| crystal | space group | system | experimental value | functional | remark | result |
|---|---|---|---|---|---|---|
| rhombohedral Au3Be4 | R-3, No. 148 | - | - | revTPSS | - | calculated density 12.30 g/cc; density of states at the Fermi level 0.22 per eV per atom |
| Gd2O3 | C2/m | - | Gd2O3 (bixbyite, Ia-3): static permittivity 11.4 | r²SCAN, with HSE06's ε∞ | - | low-frequency dielectric constant 24.4 |
| rhombohedral Ge2TeI2 | R-3m, No. 166 | - | - | r2SCAN | - | calculated electronic band gap 1.40 eV |
| orthorhombic Cs3RbHf2O6 | Ama2, No. 40 | - | - | r2SCAN | - | shear modulus μ 21 GPa; Young's modulus of elasticity 55 GPa |
| (211) cubic Ag3Pb2Si3P6 surface | I-43m, No. 217 | - | - | r²SCAN+rVV10 | may be polar | specific surface energy 1.05 J/m² |
| orthorhombic HgIn2Te3Se | P2_12_12_1, No. 19 | - | - | r²SCAN+rVV10 | - | cell volume per atom 33.6 A^3/atom |
| orthorhombic Li3SnGe2 | Cmcm, No. 63 | compare: mixture | - | PBEsol | - | PBEsol band gap 0.00 eV |
| orthorhombic Ir2Al3 | Immm, No. 71 | - | - | G₀W₀@r²SCAN | - | G0W0 quasiparticle lifetime of electrons 2 eV above the Fermi level 10.3 fs; λ_IMFP of electrons at an energy of 2 eV (G0W0) 6.4 nm; λ_IMFP of electrons at an energy of 5 eV (G0W0) 2.8 nm; τ_h at 2 eV (G₀W₀) 11.8 fs; G0W0 hole inelastic mean free path at 2 eV 4.7 nm |
| Au2In4Bi | R-3m | - | - | r2SCAN | - | calculated density 9.78 g/cc; decomposition energy ΔE_d (compound minus competing phases) 72 meV/atom; atomization energy per atom 2.87 eV/atom; density of states at the Fermi level 0.39 per eV per atom |
| ZnBe4(CN2)5 | C2 | - | - | r²SCANh | - | ΔE_f -0.46 eV/atom |
| Cd2ZnO3 | Imm2 | - | - | r²SCAN+rVV10 | - | cell volume per atom 14.4 A^3/atom |
| Rb3ReO5 | P-1 | gap: HSE06, wavelength: 589, thickness: 500 | - | r²SCAN with independent particles and HSE06's gap, at 589 nm | - | refractive index n at 589 nm (below the direct band gap) 1.79; Δn at 589 nm (for hν < direct E_g) 0.094 |
| trigonal CuZnS2 | P3m1, No. 156 | - | - | r²SCAN, from the optical spectrum | - | Drude plasma energy ħω_p 3.35 eV |
| η-aluminum trifluoride | - | temperature: 300 | AlF3 (phase not stated): thermal conductivity 0.31 W/(m K) (cross-plane, 0.194-0.544 um film on sapphire) | Boltzmann equation in r²SCAN | - | isotropic average of the lattice thermal conductivity tensor at room temperature (Boltzmann transport, r2SCAN meta-GGA) 13.97 W/(m·K); κ_lat along the lowest-conductivity axis (T = 300 K, r²SCAN) 14.0 W/(m·K); max/min LTC anisotropy at room temperature (DFT-r2SCAN + BTE) 1.00; ⟨Γ/ω⟩ (phonon BTE, r2SCAN, 300 K) 1.00 %; wave-like tunneling fraction of the lattice thermal conductivity at room temperature from the Boltzmann transport equation with r2SCAN 5.43 % |
| marcasite-type osmium ditelluride | - | - | - | r2SCAN | - | calculated electronic band gap 0.75 eV |
| (101) orthorhombic YTaRhIrSb2 surface | I2_12_12_1, No. 24 | - | - | r2SCAN | - | specific surface energy 1.67 J/m² |
| orthorhombic Zr3GaO | Cmcm, No. 63 | - | - | r2SCAN | - | calculated electronic band gap 0.00 eV |
| orthorhombic TiMo4N3 | Cccm, No. 66 | - | - | LDA | - | calculated density 8.97 g/cc; decomposition energy ΔE_d (compound minus competing phases) 50 meV/atom; density of states at the Fermi level 0.52 per eV per atom |
| orthorhombic rhodium ditelluride (RhTe2) | Pnma, No. 62 | - | - | r2SCAN | - | current spin polarization P (majority minus minority) 0.00 %; smallest principal plasma frequency 1.29 eV; ħω_p (largest principal component) 2.92 eV; electron mean free path–resistivity product λρ_0 39.2 10⁻¹⁶ Ω m²; product of bulk resistivity and mean free path along the most favourable axis 22.8 10⁻¹⁶ Ω m²; resistivity–mean free path product along the least favorable axis 83.2 10⁻¹⁶ Ω m² |
| orthorhombic gallium monoxide (GaO) | Aea2, No. 41 | - | - | r2SCAN | - | clamped-ion permittivity ε_∞ computed with the r2SCAN functional 4.18 |
| tetragonal BaNiC2 | P4_1, No. 76 | temperature: 600, bands: hse06, carriers: electrons, doping: 19 | - | r²SCAN's bands fitted to HSE06's (with spin-orbit coupling) | - | HSE06 band gap of the underlying bands, including spin–orbit coupling 1.60 eV |
| WZ aluminum arsenide | - | temperature: 300, bands: hse06, carriers: holes, doping: 19 | AlAs (zincblende, F-43m): hole mobility 105 cm²/(V s) | AMSET (r²SCAN's bands fitted to HSE06's, without spin-orbit coupling) | - | AMSET hole drift mobility at room temperature 134 cm²/Vs; AMSET hole mobility along the second-best axis at room temperature 155 cm²/Vs; ratio of POP to total scattering rate for holes in the pristine crystal at room temperature 85 %; polar optical phonon scattering rate of holes in the pure crystal at room temperature 14.4 per ps; μ_p from AMSET at room temperature and 10¹⁹ holes/cm³ 66 cm²/Vs; AMSET electrical conductivity at room temperature for a hole concentration of 10¹⁹ cm⁻³ 106 S/cm |
| orthorhombic Ti2V3O10 | Pmn2_1, No. 31 | - | - | r²SCAN+U | - | frequency of the lowest-lying optic mode at the zone centre 84 cm⁻¹ |
| (10-17) rhombohedral Fe4CoGa2 surface | R-3m, No. 166 | - | - | r2SCAN | - | specific surface energy 1.85 J/m² |